Within PET-OMat-S (machine-learned potential), Pb3GeO8 (P2) (-4.5% biaxial strain in the (001) plane) is found to have a volume of 12 Å³ per atom.

Within DFT-LDA, trigonal SnGeO<sub>3</sub> (P-31m) is found to have a volume of 13 Å³ per atom.